formula  space group  method  result
monoclinic Ag₅Al₄  C2/m  r2SCAN  electrons per atom (filled shells, Ag 4d) 9.8; band centre from the Fermi level (filled shells, Ag 4d) -5.77 eV; electrons per atom (filled shells, Al 3p) 2.5; band centre from the Fermi level (filled shells, Al 3p) -4.16 eV
rhombohedral BaAu₉In₂  R-3m  r2SCAN  electrons per atom (filled shells, In 5p) 2.1; band centre from the Fermi level (filled shells, In 5p) -3.53 eV
Pd3GaO6  Cmmm  r2SCAN  electrons per atom (filled shells, Pd 4d) 8.2; band centre from the Fermi level (filled shells, Pd 4d) -3.91 eV; electrons per atom (filled shells, Ga 4s) 0.6; band centre from the Fermi level (filled shells, Ga 4s) -6.88 eV; electrons per atom (filled shells, Ga 4p) 0.7; band centre from the Fermi level (filled shells, Ga 4p) -5.12 eV
monoclinic CaAuInGa  C2/m  r2SCAN  electrons per atom (filled shells, Ga 4s) 1.3; band centre from the Fermi level (filled shells, Ga 4s) -6.45 eV; electrons per atom (filled shells, Ga 4p) 2.6; band centre from the Fermi level (filled shells, Ga 4p) -2.93 eV